NiCo$_{2}$Cu$_{2}$Al in Imm2, orthorhombic, keeping the IrCo$_{2}$Cu$_{2}$Al lattice | PBEsol+DMFT | largest screened d-shell local moment in the paramagnetic phase 1.174 μ_B | instantaneous d-shell moment (maximum over sites) 1.691 μ_B | mass enhancement m*/m 3.043